A (100) slab of MoIr₈ (≈8-Å-thick layer, film plane {110} in the underlying cubic frame) was studied in SOGGA, where its workfunction equals 4.88 eV.
Within rev-vdW-DF2, monoclinic Hf₂ZrSe₄Te₂ (No. 8) is found to have a formation energy from the elements of -1.18 eV/atom.